Calculated properties

r²SCAN predicts that the aluminum–zirconium complex (Al(In)–Zr(In)) in cubic In2O3 (charge +1, on the In site with 6 O at 2.18 Å and the In site with 6 O at 2.13 to 2.23 Å) has an O Bader charge (one atom, 0.8 Å from the defect center) of -1.40 e, an O Bader charge (one atom, 2.4 Å from the defect center) of -1.37 e, an average Bader charge of 2 O atoms 2.5 Å from the defect center of -1.31 e, an O Bader charge (one atom, 2.6 Å from the defect center) of -1.38 e, an In Bader charge (one atom, 2.7 Å from the defect center) of 1.92 e and an O Bader charge (one atom, 2.9 Å from the defect center) of -1.38 e.
r2SCAN on r2SCAN+rVV10 geometries gives an O atom (in C2CoNO3; bonded to N) of the adsorbed product of the step Co(CO)3(NO) → Co(CO)2(NO)* + CO on hydroxylated monoclinic HfO2(-111) surface (2.3 terminal OH/nm², 2.3 bridging OH/nm²) (coverage 0.76 per nm²) (remark: the product may have lower forms; less sure, as electrons probably drifted into a level that the hole pulls down) a QTAIM charge of O in the presence of the core hole, including the hole's charge of -0.41 e and an increase in the adsorbate's Bader electron population with the core hole (an overestimate of the charge transfer) of 0.25.
r²SCAN predicts that the lithium–hydrogen complex (Li(Mg)–H(i)) in rock-salt MgO (charge 0, atom: O with 1 H at 0.98 Å, 5 Mg at 2.14 to 2.24 Å and 1 Li at 2.48 Å, 1.0 Å from the defect) has an O Bader charge q (ground state) of -1.51 e and a change in O Bader charge relative to the perfect crystal of 0.16 e.
r2SCAN on r2SCAN+rVV10 geometries predicts that a surface O atom (bonded to H and Si, and to Al of the adsorbate; donating an H bond to O; level with the adsorbate-free surface's top heavy atom) beside the adsorbed product of the step O-H* + AlMe3 → O-AlMe2* + CH4 on α-quartz SiO2(0001) with 9.7 geminal silanols per nm² (coverage 0.70 per nm²) (remark: the product may have lower forms) has a ground-state q_Bader(O) of -1.55 e and a QTAIM charge of O in the presence of the core hole, including the hole's charge of -0.94 e.
r2SCAN on r2SCAN+rVV10 geometries predicts that a surface O atom (bonded to 2 Ga, and to Si of the adsorbate; level with the adsorbate-free surface's top heavy atom) beside reacted SiH2I2 (split into SiH2 (on O) and 2 × I (on Ga)) on adsorbate-free β-Ga2O3(010) (coverage 0.73 per nm²) (remark: the surface is metastable, as it has a lower form; other products may be lower) has a ground-state q_Bader(O) of -1.46 e and a QTAIM charge of O in the presence of the core hole, including the hole's charge of -0.88 e.
r2SCAN on r2SCAN+rVV10 geometries predicts that an O atom (bonded to C, and to Ga of the surface) of intact adsorbed acetylacetone (enol) on bare, unpassivated (10-10) GaN (coverage 1.01 per nm²) (remark: at best metastable, as a reacted form is lower) has a ground-state q_Bader(O) of -1.24 e, a QTAIM charge of O in the presence of the core hole, including the hole's charge of -0.73 e and an increase in the adsorbate's Bader electron population with the core hole (an overestimate of the charge transfer) of 0.29.
r2SCAN on r2SCAN+rVV10 geometries predicts that a surface O atom (bonded to H and Si, and to B of the adsorbate; level with the adsorbate-free surface's top heavy atom) beside intact adsorbed BCl3 on dimer-reconstructed Si0.5Ge0.5(100) bearing OH on Si and H on Ge in all dimers, in an alternating left-right pattern along the row (coverage 0.82 per nm²) (remark: one random arrangement of the alloy) has a ground-state q_Bader(O) of -1.52 e and a QTAIM charge of O in the presence of the core hole, including the hole's charge of -0.97 e.
r2SCAN on r2SCAN+rVV10 geometries predicts that a surface O atom (bonded to 3 Ti, and to C of the adsorbate; 0.1 Å above the adsorbate-free surface's top heavy atom) beside intact adsorbed CF2 on O-terminated TiN(111) (1 ML of O on the sites of the next N layer, with H on one third of the O atoms) (coverage 1.08 per nm²) (remark: an idealized termination; at best metastable, as a reacted form is lower) has a ground-state q_Bader(O) of -1.28 e and a QTAIM charge of O in the presence of the core hole, including the hole's charge of -0.80 e.
r2SCAN on r2SCAN+rVV10 geometries gives an O atom (bonded to Mo; accepting an H bond from O; one of 2 alike) of intact adsorbed MoO2Cl2 on Ge(100)-(2×1) with one OH and one H coadsorbed on each dimer in a non-alternating arrangement along the row (coverage 0.78 per nm²) a ground-state q_Bader(O) of -0.82 e.
r²SCAN gives substitutional nickel on the germanium site (Ni(Ge)) in tetragonal GeO2 (charge 0, atom: O with 1 Ni at 1.87 Å and 2 Ge at 1.87 to 1.91 Å, 1.9 Å from the defect) an O Bader charge q (ground state) of -1.13 e and a change in O Bader charge relative to the perfect crystal of 0.16 e.
r2SCAN on r2SCAN+rVV10 geometries gives an O atom (in C4H13N2OSn; bonded to H and Sn, and to Zn of the surface; donating an H bond to O) of the adsorbed product of the step O-Sn(NMe2)3* + H2O → O-Sn(NMe2)2(OH)* + HNMe2 (earlier: Sn(NMe2)4 binds at O-H and loses NMe2 as HNMe2) on hydroxylated wurtzite ZnO(0001), with 5.6 bridging OH per nm² (coverage 0.92 per nm²) (remark: the slab has an unscreened polarization field; the product may have lower forms) a ground-state q_Bader(O) of -1.29 e, a QTAIM charge of O in the presence of the core hole, including the hole's charge of -0.86 e and an increase in the adsorbate's Bader electron population with the core hole (an overestimate of the charge transfer) of 0.27.
r2SCAN on r2SCAN+rVV10 geometries predicts that a surface O atom (bonded to 4 La; 1.1 Å below the adsorbate-free surface's top heavy atom) beside reacted H2S (split into SH (on La) and H (on O)) on bare hexagonal La2O3(0001) (coverage 0.83 per nm²) (remark: other products may be lower; a little less sure, as it converged slowly) has a QTAIM charge of O in the presence of the core hole, including the hole's charge of -0.84 e.
r2SCAN on r2SCAN+rVV10 geometries gives a surface O atom (bonded to H and 2 Ti; donating an H bond to Br; 1.2 Å below the adsorbate-free surface's top heavy atom) beside reacted HBr (split into Br (on Ti) and H (on O)) on chlorinated rutile TiO2(110), with 2.6 terminal Cl and 2.6 bridging Cl per nm² (coverage 0.87 per nm²) (remark: other products may be lower) a ground-state q_Bader(O) of -1.23 e and a QTAIM charge of O in the presence of the core hole, including the hole's charge of -0.83 e.
r2SCAN on r2SCAN+rVV10 geometries predicts that a surface O atom (bonded to Ta, and to Al of the adsorbate; 1.2 Å below the adsorbate-free surface's top heavy atom) beside the adsorbed product of the step O-H* + O-AlMe2* → (O)2AlMe* + CH4 (earlier: AlMe3 monomer binds at O-H and loses Me as CH4) on amorphous Ta2O5 with a surface OH density of 4.7 nm⁻² (coverage 0.79 per nm²) (remark: one small patch, and a learned potential made the glass; the surface is metastable, as it has a lower form; the product may have lower forms) has a ground-state q_Bader(O) of -1.29 e and a QTAIM charge of O in the presence of the core hole, including the hole's charge of -0.77 e.
r2SCAN on r2SCAN+rVV10 geometries gives an O atom (bonded to O, and to 2 Ga of the surface) of intact adsorbed O2 on bare GaAs(110) (coverage 0.74 per nm²) (remark: a bond of the surface opens; less sure, as electrons probably drifted into a level that the hole pulls down) a QTAIM charge of O in the presence of the core hole, including the hole's charge of -0.52 e and an increase in the adsorbate's Bader electron population with the core hole (an overestimate of the charge transfer) of 0.68.
r2SCAN on r2SCAN+rVV10 geometries predicts that an O atom (bonded to Mo, and to In of the surface; one of 2 alike) of intact adsorbed MoO2Cl2 on bare, unpassivated (110) InP (coverage 0.68 per nm²) has a ground-state q_Bader(O) of -0.92 e and a spread of the O 1s initial-state shifts across like atoms (highest minus lowest) of 0.30 eV.
r2SCAN on r2SCAN+rVV10 geometries predicts that a surface O atom (bonded to H and 2 Al, and to Cu of the adsorbate; donating 2 H bonds to O; level with the adsorbate-free surface's top heavy atom) beside the adsorbed product of the step O-H* + [Cu(iPr-amd)]2 → O-Cu2(iPr-amd)* + HiPr-amd (iPr-amd = N,N'-diisopropylacetamidinato) on (0001)-oriented α-Al2O3 with its surface hydroxylated to 15.3 bridging OH per nm² (coverage 0.73 per nm²) (remark: the product may have lower forms) has a ground-state q_Bader(O) of -1.44 e and a QTAIM charge of O in the presence of the core hole, including the hole's charge of -0.93 e.
r2SCAN on r2SCAN+rVV10 geometries predicts that a surface O atom (bonded to Zr, and to Ta of the adsorbate; 0.1 Å below the adsorbate-free surface's top heavy atom) beside intact adsorbed TaCl5 on hydroxylated monoclinic ZrO2(-111) surface (4.5 bridging OH/nm²) (coverage 0.75 per nm²) (remark: a bond of the surface opens) has a ground-state q_Bader(O) of -1.17 e and a QTAIM charge of O in the presence of the core hole, including the hole's charge of -0.75 e.
r²SCAN predicts that the silicon–vacancy complex (Si(Al)–V(La)) in rhombohedral perovskite LaAlO3 (charge -2) has an average Bader charge of 3 O atoms 1.7 Å from the defect center of -1.56 e, an average Bader charge of 6 O atoms 3.1 Å from the defect center of -1.56 e, an average Bader charge of 3 O atoms 3.3 Å from the defect center of -1.55 e, an average Bader charge of 2 La atoms 4.1 Å from the defect center of 2.14 e and an average Bader charge of 3 O atoms 4.2 Å from the defect center of -1.55 e.
r²SCAN predicts that the aluminum–germanium complex (Al(Y)–Ge(Y)) in cubic Y2O3 (space group Ia-3) (charge +1, on the Y site with 6 O at 2.28 Å and the Y site with 6 O at 2.25 to 2.33 Å) has a Bader charge on a single O atom at 2.8 Å from the defect centre, the higher of 2 distinct values there of -1.39 e, an Y Bader charge (one atom, 3.0 Å from the defect center) of 2.22 e, an O Bader charge (one atom, 3.4 Å from the defect center) of -1.43 e, an O Bader charge (one atom, 3.5 Å from the defect center) of -1.54 e, an Y Bader charge (one atom, 3.6 Å from the defect center) of 2.21 e and an O Bader charge (one atom, 3.7 Å from the defect center) of -1.55 e.
r2SCAN on r2SCAN+rVV10 geometries gives an O atom (in C4H10O2Sb; bonded to C and Sb; one of 2 alike) of the adsorbed product of the step N-H* + Sb(OEt)3 → N-Sb(OEt)2* + EtOH on β-Si3N4 (0001) facet functionalized with NH2 at 6.0/nm² and NH at 6.0/nm² (coverage 0.67 per nm²) (remark: the product may have lower forms) a ground-state q_Bader(O) of -1.19 e and a spread of the O 1s initial-state shifts across like atoms (highest minus lowest) of 0.08 eV.
r²SCAN gives O bound to the Si vacancy in nickel silicide NiSi (space group Pnma) (O next to 1 Si and 3 Ni) an O Bader charge of -1.36 e and a Bader atomic volume of oxygen of 10.9 Å³.
r²SCAN gives an O atom (bonded to 3 Hf at 1.99 to 2.19 Å; 2.2 Å from the defect's centre; 3.6 Å into the amorphous HfO2 from the electrode's outer plane) at interstitial F (1.7 Å into the amorphous HfO2 from the electrode's outer plane) in a stack of amorphous HfO2 sandwiched between TiN(001) electrodes (remark: one small model of the interface; the stack has a lower, rebuilt form; includes a wider rearrangement of the stack; atoms move off their sites) a q_Bader(O) in the ground state of -1.32 e and an electron gain Δn at the core-hole site (bands within ~1 eV of E_F) of 0.00.
r²SCAN predicts that the nitrogen–tantalum complex (N(O)–Ta(Hf)) in ordered Hf0.5Zr0.5O2 (space group Pc) (polar orthorhombic phase, Hf and Zr in alternate (001) planes, charge 0, on the O site with 2 Hf at 2.13 to 2.25 Å and 2 Zr at 2.13 to 2.26 Å) has an O Bader charge (one atom, 2.1 Å from the defect center) of -1.30 e, an average Bader charge of 2 O atoms 2.2 Å from the defect center of -1.32 e, an average Bader charge of 2 O atoms 2.6 Å from the defect center of -1.30 e, an average Bader charge of 2 Zr atoms 2.7 Å from the defect center of 2.63 e, a Hf Bader charge (one atom, 2.7 Å from the defect center) of 2.63 e and an O Bader charge (one atom, 2.9 Å from the defect center) of -1.30 e.
r²SCAN predicts that the boron–silicon complex (B(Si)–Si(Hf)) in zircon-type HfSiO4 (charge -1) has an average Bader charge of 2 O atoms 1.1 Å from the defect center of -1.53 e, a Si Bader charge (one atom, 1.2 Å from the defect center) of 3.19 e, an average Bader charge of 2 O atoms 2.3 Å from the defect center of -1.59 e, an average Bader charge of 2 O atoms 2.4 Å from the defect center of -1.44 e, an O Bader charge (one atom, 2.8 Å from the defect center) of -1.55 e and an average Bader charge of 2 Si atoms 3.1 Å from the defect center of 3.18 e.
r2SCAN on r2SCAN+rVV10 geometries predicts that an O atom (in CO; bonded to C; one of 2 alike) of the adsorbed product of the step W(CO)5* → W(CO)4* + CO* (earlier: W(CO)6 dissociates at its bond to CO) on bare Cu(111) (coverage 1.14 per nm²) (remark: the product may have lower forms) has a ground-state q_Bader(O) of -1.04 e, a QTAIM charge of O in the presence of the core hole, including the hole's charge of -0.71 e and an increase in the adsorbate's Bader electron population with the core hole (an overestimate of the charge transfer) of 1.02.
r²SCAN predicts that O bound to the Ti vacancy in titanium aluminum nitride Ti2AlN (space group P63/mmc) (O next to 3 Al and 1 Ti) has an O Bader charge of -1.76 e and a Bader atomic volume of oxygen of 13.6 Å³.
r²SCAN predicts that an additional O atom in a-Ti47N33O20 (in one cell, at the highest saddle of the easiest endless path, with nearby atoms Ti 1.93, Ti 2.00, Ti 2.08, Ti 2.15 Å away) (remark: a learned potential made the glass) has a q_Bader(O) of -1.32 e, an approx. partial volume V_O of 4.4 Å³, a Δμ_cell from adding O of 0.72 Bohr magnetons and a largest shift in a host atom's position (one oxygen atom) of 1.36 angstrom.
r2SCAN on r2SCAN+rVV10 geometries gives an O atom (in O2Ru; bonded to Ru, and to 3 Ti of the surface; one of 2 alike) of reacted RuO4 (split into ORu (on Ti) and 3 × O (on Ti)) on clean (0001) surface of titanium (coverage 0.84 per nm²) (remark: other products may be lower) a ground-state q_Bader(O) of -1.24 e, a QTAIM charge of O in the presence of the core hole, including the hole's charge of -0.81 e and an increase in the adsorbate's Bader electron population with the core hole (an overestimate of the charge transfer) of 0.66.
r2SCAN on r2SCAN+rVV10 geometries gives an O atom (in C5MoO5; bonded to C, and to 3 Ta of the surface; one of 3 alike) of the adsorbed product of the step Mo(CO)6 → Mo(CO)5* + CO* on clean (110) surface of tantalum (coverage 0.81 per nm²) (remark: the product may have lower forms) a ground-state q_Bader(O) of -1.21 e, a QTAIM charge of O in the presence of the core hole, including the hole's charge of -0.78 e, an increase in the adsorbate's Bader electron population with the core hole (an overestimate of the charge transfer) of 0.74 and a spread of the O 1s initial-state shifts across like atoms (highest minus lowest) of 0.08 eV.
r2SCAN on r2SCAN+rVV10 geometries predicts that an O atom (in CO; bonded to C) of the adsorbed product of the step Ni(CO)4 → Ni(CO)3* + CO* on clean (111) surface of iridium (coverage 0.98 per nm²) (remark: the product may have lower forms) has a ground-state q_Bader(O) of -1.11 e, a QTAIM charge of O in the presence of the core hole, including the hole's charge of -0.70 e and an increase in the adsorbate's Bader electron population with the core hole (an overestimate of the charge transfer) of 0.97.